First-principles data

When Be on B's site next to Be on B's site in h-BN [P63/mmc] (at the measured lattice, charge -1, spin 1/2, about C2 symmetry, nucleus: Be with 3 N at 1.55 to 1.58 Å, part of the defect, 1.58 Å from the atom with the most spin, mean of 2 alike) is calculated with HSE06, the smallest-magnitude principal ⁹Be hyperfine value is -0.50 MHz, the ⁹Be hyperfine eigenvalue with the intermediate magnitude is 5.58 MHz and the largest in absolute value of the three ⁹Be principal hyperfine couplings is 5.95 MHz.